{"formula": "(112̄0)-oriented hexagonal CaPtGa surface", "sg": "P6̄m2, No. 187", "case": "slab thickness = 10.7 Å", "xc": "PBEsol", "workfunction [eV]": 3.67}
{"formula": "AuAg₄", "case": "(110) thin film, approximately 9 Å thick, {210} in cubic notation", "xc": "HSEsol", "workfunction [eV]": 4.21}